First-principles data

* CaLaPd₆Au₄ in #71: HISS density of electronic states g(E) within roughly 0.4 eV on either side of the Fermi level 0.251 states/eV per atom
* WSi₂C₃ in #44, +0.75% uniaxial strain along [001]: HSE06 volume per atom 11.2 Å^3/atom
* ordered Zr₀.₅Ti₀.₅ in #164, 2 + 2 superlattice: WC calculated energy band gap 0.00 eV
* HfSnS4 in Cm: rVV10 maximum zone-centre phonon frequency ω_max of the modelled cell 334.5 cm⁻¹